formula  system  theory  remark  ε(+4/+2) relative to the valence band maximum of bixbyite In<sub>2</sub>O<sub>3</sub> [eV]
an O vacancy with added 2 H near the interface of amorphous Al2O3 on bixbyite In2O3(001)  1.9 Å into the amorphous Al2O3 from interface 1  TASK  one site in one model; the passivant doesn't stay bonded at the defect; includes a wider rearrangement of the stack; the same calculation in HSE06 missed its lab check  2.03